Computed values

Formula & Symmetry & Case & Method & Surface formation energy [J m-2] \\
\hline
Sr8Ta15SbO48 & P1 & (11-1) surface & r2SCAN & 1.13 \\